Simulation summary

Ce₄Cu₃PtIn₂ (#38)
functional: r²SCAN
E_f: -0.47 eV atom⁻¹

Sc₅SnBi₄ (#87)
functional: r²SCAN
E_f: -0.78 eV atom⁻¹

Cd5SSeTe3 (R3m)
functional: SCAN+rVV10
remark: doubtful: it includes the strain energy of another functional's geometry
E_f: -0.52 eV atom⁻¹

Ga₃PAs₂ (#6)
functional: r²SCAN
E_f: -0.47 eV atom⁻¹

TaAs (#63)
functional: rVV10
remark: doubtful: it includes the strain energy of another functional's geometry
E_f: -0.28 eV atom⁻¹

RhCo₄ (#139)
functional: LDA
remark: doubtful: it includes the strain energy of another functional's geometry
E_f: 0.08 eV atom⁻¹

V₅Ru₂ (#12)
functional: PET-MAD-S 1.6 (machine-learned potential)
E_f: -0.34 eV atom⁻¹

Sc₄IrNi₂Cu (#166)
functional: PBEsol
E_f: -0.59 eV atom⁻¹

CV₂ (#60)
functional: LDA
remark: doubtful: it includes the strain energy of another functional's geometry
E_f: -0.52 eV atom⁻¹
measured: CV2 (β, hexagonal, P63/mmc): formation enthalpy = -147.4 kJ/mol (298 K)

Mn₂Rh₃Ge (#65)
functional: PBEsol
E_f: -0.30 eV atom⁻¹

Ag2GeS2Te (Cmc21)
functional: WC
remark: doubtful: it includes the strain energy of another functional's geometry
E_f: -0.13 eV atom⁻¹

Al₅P₂Sb₃ (#160)
functional: HSE06
E_f: -0.38 eV atom⁻¹

Ti₃Mo₂Ni (#123)
functional: OFR2
remark: doubtful: it includes the strain energy of another functional's geometry
E_f: -0.19 eV atom⁻¹

BaSr5O6 (C2/m)
functional: HSE06
E_f: -2.75 eV atom⁻¹

monoclinic VTe₂, free-standing 2D crystal, 1-layer slab
functional: rMS-RPBEl
remark: doubtful: it includes the strain energy of another functional's geometry
E_f: -0.40 eV atom⁻¹

Mg₂Au₂Ag (#127)
functional: HSE06
remark: doubtful: it includes the strain energy of another functional's geometry
E_f: -0.41 eV atom⁻¹

NaLiMnIBr3 (P1)
functional: PBEsol
E_f: -1.20 eV atom⁻¹

YZnPS (#166)
functional: r²SCAN+D3(BJ)-ATM
E_f: -1.41 eV atom⁻¹

LaPdGa₂Si (#44)
functional: WC
remark: doubtful: it includes the strain energy of another functional's geometry
E_f: -0.76 eV atom⁻¹

ScPd₆Ge₂ (#189)
functional: r²SCAN
E_f: -0.57 eV atom⁻¹

HfZr₂NbN₄ (#160)
functional: r²SCAN
E_f: -1.73 eV atom⁻¹

RuRh₃ (#139)
functional: r²SCAN
E_f: 0.03 eV atom⁻¹

WNi₃Zn₂ (#123)
functional: vdW-DF-cx
remark: doubtful: it includes the strain energy of another functional's geometry
E_f: -0.18 eV atom⁻¹

Y₆Co₃PdAu₂C₃ (#12)
functional: PET-OMat-S (machine-learned potential)
E_f: -0.61 eV atom⁻¹

LaYTe2O2 (Aea2)
functional: r²SCAN+rVV10
remark: doubtful: it includes the strain energy of another functional's geometry
E_f: -2.59 eV atom⁻¹

Ta2MoCo9 (P-3m1)
functional: PBEsol
E_f: -0.21 eV atom⁻¹

Ca₃PBr₂Cl (#123)
functional: LAK
E_f: -2.18 eV atom⁻¹

Cd2ZnS3 (Cc)
functional: r²SCAN
E_f: -0.85 eV atom⁻¹

AgZn2GaTe4 (Pm)
functional: PET-MAD-S 1.6 (machine-learned potential)
E_f: -0.41 eV atom⁻¹

Hf₃Zr₅O₄ (#44)
functional: PBEsol
E_f: -1.83 eV atom⁻¹

MoMn2B4 (Immm)
functional: r²SCAN
remark: doubtful: it includes the strain energy of another functional's geometry
E_f: -0.44 eV atom⁻¹

TiTaNiAu (#99)
functional: LDA
remark: doubtful: it includes the strain energy of another functional's geometry
E_f: -0.35 eV atom⁻¹